DFT results

Calculations on Sb<sub>4</sub>Se<sub>3</sub> [R-3m, no. 166] with r²SCAN+rVV10 yield a shear modulus μ of 21.3 GPa, a tensile modulus of 53.5 GPa, a Poisson ratio (ν) of 0.25, a crystallographic density D<sub>x</sub> of 6.04 g/cm³, a bulk modulus −V(∂P/∂V) of 30.9 GPa and an A<sub>U</sub> of 2.8.
Calculations on In<sub>8</sub>MgLa<sub>2</sub> [P4/mmm, no. 123] with DFT (r2SCAN) yield a shear modulus μ of 24.9 GPa, a tensile modulus of 64.1 GPa, a Poisson ratio (ν) of 0.29, a crystallographic density D<sub>x</sub> of 6.83 g/cm³, a bulk modulus −V(∂P/∂V) of 49.8 GPa and an A<sub>U</sub> of 0.24.
Calculations on CaGdO2 [R-3m] with DFT (r2SCAN) yield a shear modulus μ of 81.8 GPa, a tensile modulus of 204 GPa, a Poisson ratio (ν) of 0.25, a crystallographic density D<sub>x</sub> of 6.75 g/cm³, a bulk modulus −V(∂P/∂V) of 135 GPa and an A<sub>U</sub> of 0.33.
Calculations on Sn<sub>3</sub>Pd<sub>4</sub>Ca<sub>2</sub>Ge [P-4m2, no. 115] with DFT (r2SCAN) yield a shear modulus μ of 15.8 GPa, a tensile modulus of 44.6 GPa, a Poisson ratio (ν) of 0.41, a crystallographic density D<sub>x</sub> of 7.21 g/cm³, a bulk modulus −V(∂P/∂V) of 83.4 GPa and an A<sub>U</sub> of 0.59.